Simulation summary

According to DFT-HSE06, Rb2NaAlBr6 (space group Fm-3m) has a volume per atom of 32.0 Å³ per atom.

At the DFT-r2SCAN level, CsTaO3 (space group P4mm) shows a volume per atom of 18.1 Å³ per atom.